Within r2SCAN, monoclinic NaSH·H₂O (No. 9) is found to have a static εr of 4.
tetragonal CaAl₄ (No. 139) was studied in isotropic Eliashberg theory in PBEsol, where its superconducting critical temperature Tc from the isotropic Eliashberg equations equals 0.5 K.
hexagonal MoTcP₂ (No. 187) (compare: mixture) was studied in BEEF-vdW against the same mixture, where its formation energy from competing phases (BEEF-vdW) equals 41 meV per atom.
monoclinic boron oxide (No. 5) was studied in HSE06, where its calculated min. direct gap equals 8.43 eV.
rhombohedral LaScN₂ (No. 166) was studied in r2SCAN, of the electrons alone, at long wavelengths, where its birefringence equals 0.249 and its n equals 3.542.
Within r2SCAN, ZrBeSi (P63/mmc) is found to have an atomic volume of 15 Å3/atom.
Within r2SCAN+U, triclinic Mn₂F₅ (No. 2) (temperature: 300) is found to have a four-phonon contribution to the total scattering rate of heat-carrying phonons at room temperature (BTE, r2SCAN+U) of 25 % and a MFP above which phonons contribute half of κL at room temperature from the Boltzmann transport equation with r²SCAN+U of 2.6 nm.
Within r2SCAN, orthorhombic KNaPdTe₂ (No. 36) is found to have an ε∞ of 7.64, a frequency of the lowest Γ-point optical mode of 30 cm⁻¹ and an ω_max(Γ) with LO–TO splitting of 203 cm⁻¹.